First-principles data

compound, case, functional, remark, result
"Br-adsorbed Mo(211) (θ = 8.3 Br/nm², initially adsorbate-free surface)", "reaction 1/2 Br2(g) → Br(surface), 0.97 nm² slab cell", rev-vdW-DF2//r2SCAN+rVV10, r2SCAN+rVV10 missed its lab check; r2SCAN+rVV10's magnetism here may be an artefact, mean reaction energy (from zero up to this coverage) -2.65 eV; mean reaction energy (from 6.2 per nm² up to this coverage) -2.20 eV
"MgO(111) pre-hydroxylated to 13.1 bridging OH/nm², with 1.1 OH/nm² subsequently displaced by Br", "reaction OH(surface) + 1/2 Br2(g) → Br(surface) + 1/2 O2(g) + 1/2 H2(g), 0.92 nm² slab cell", rev-vdW-DF2//r2SCAN+rVV10, not checked against measurements, mean reaction energy (from zero up to this coverage) 1.61 eV
"HCl-exposed β-Si3N4(10-10) with 4.5 NH2/nm² and 4.5 NH/nm², after 0.8 HCl/nm² had adsorbed", "reaction HCl(g) → HCl(surface, split or whole), 1.32 nm² slab cell", HSE06//r2SCAN+rVV10, not checked against measurements, mean reaction energy (from zero up to this coverage) -1.28 eV
"rearranged form of amorphous SiO2 with OH, after adsorbing 1.4 HF per nm²", "reaction HF(g) → HF(surface, split or whole), 1.45 nm² cell", RPBE//r2SCAN+rVV10, "not checked against measurements; a rebuilt layer, which a real surface needn't reach; one patch of a glass that a learned potential made", mean reaction energy (from zero up to this coverage) -0.80 eV; mean reaction energy (from 0.7 per nm² up to this coverage) -0.73 eV
"initially bare Ru(10-10), after adsorbing 8.7 I per nm²", "reaction I(g) → I(surface), 0.92 nm² cell", RPBE//r2SCAN+rVV10, r2SCAN+rVV10 missed its lab check; its electronic state is in doubt; r2SCAN+rVV10's magnetism here may be an artefact, mean reaction energy (from zero up to this coverage) -2.21 eV
"O-adsorbed Ir(100) (θ = 13.6 O/nm², initially adsorbate-free surface)", "reaction H2O(g) → O(surface) + H2(g), 1.18 nm² slab cell", r2SCAN+rVV10, this method missed its lab check, mean reaction energy (from zero up to this coverage) 0.71 eV
"diamond(111), with one H on each top C atom, after adsorbing 1.1 O per nm²", "reaction H2O(g) → O(surface) + H2(g), 0.88 nm² slab cell", r2SCAN+rVV10, this method missed its lab check on metals, mean reaction energy (from zero up to this coverage) 0.83 eV
4H-SiC(0001):H (1 ML H on the top Si layer) after substitution of 1.0 H nm⁻² by I, "reaction H(surface) + HI(g) → I(surface) + H2(g), 0.98 nm² slab cell", RPA@PBEsol//r2SCAN+rVV10, r2SCAN+rVV10 missed its lab check on metals; on the hexagonally stacked one of this polytype's two terraces, mean reaction energy (from zero up to this coverage) -0.82 eV
restructured C54 TiSi2(001) with 7.7 O nm⁻² adsorbed on the initially bare surface, "reaction H2O(g) → O(surface) + H2(g), 1.57 nm² slab cell", RPBE//r2SCAN+rVV10, "not checked against measurements; a rebuilt layer, which a real surface needn't reach", mean reaction energy (from zero up to this coverage) -1.17 eV
"amorphous Si2N2O surface carrying 1.7 NH2, 3.4 OH and 3.4 NH per nm², with 6.8 HF per nm² adsorbed", "reaction HF(g) → HF(surface, split or whole), 1.18 nm² slab cell", rev-vdW-DF2//r2SCAN+rVV10, "not checked against measurements; a rebuilt layer, which a real surface needn't reach; its edge-sharing tetrahedra may be unusually reactive; one patch of a glass that a learned potential made; the starting surface has a lower form", mean reaction energy (from zero up to this coverage) -1.61 eV; mean reaction energy (from 5.1 per nm² up to this coverage) -1.28 eV
"hydroxylated α-Al2O3(1-102), with 4.1 terminal OH and 4.1 bridging OH per nm², after adsorbing 1.6 HCl per nm²", "reaction HCl(g) → HCl(surface, split or whole), 1.22 nm² slab cell", RPBE//r2SCAN+rVV10, not checked against measurements; the starting surface has a lower form, mean reaction energy (from zero up to this coverage) -1.43 eV; mean reaction energy (from 0.8 per nm² up to this coverage) -1.44 eV
initially bare monoclinic WO3 (001) surface after exchanging 0.9 O nm⁻² for 2 Br apiece, "reaction O(surface) + 2 HBr(g) → 2 Br(surface) + H2O(g), 1.08 nm² slab cell", RPBE//r2SCAN+rVV10, not checked against measurements, mean reaction energy (from zero up to this coverage) 0.53 eV
"initially bare Al(100), after adsorbing 3.1 Br per nm²", "reaction Br(g) → Br(surface), 1.27 nm² cell", RPBE//r2SCAN+rVV10, "r2SCAN+rVV10 missed its lab check; a rebuilt layer, which a real surface needn't reach", mean reaction energy (from zero up to this coverage) -2.73 eV
"I-adsorbed Nb(110) (θ = 13.0 I/nm², initially adsorbate-free surface)", "reaction HI(g) → I(surface) + 1/2 H2(g), 0.92 nm² slab cell", r2SCAN+rVV10, "this method missed its lab check; a rebuilt layer, which a real surface needn't reach", mean reaction energy (from zero up to this coverage) -1.74 eV
Cl-terminated Ge(111) (one Cl per top Ge) with 7.2 O per nm² adsorbed, "reaction 1/2 O2(g) → O(surface), 1.25 nm² slab cell", RPBE//r2SCAN+rVV10, "r2SCAN+rVV10 missed its lab check on metals; a rebuilt layer, which a real surface needn't reach", mean reaction energy (from zero up to this coverage) -1.69 eV; mean reaction energy (from 2.4 per nm² up to this coverage) -1.87 eV
hydroxylated m-ZrO2(001) (7.5 bridging OH nm⁻²) after exchange of 3.7 OH nm⁻² for F, "reaction OH(surface) + 1/2 F2(g) → F(surface) + 1/2 O2(g) + 1/2 H2(g), 1.07 nm² slab cell", RPBE//r2SCAN+rVV10, not checked against measurements, mean reaction energy (from zero up to this coverage) -0.90 eV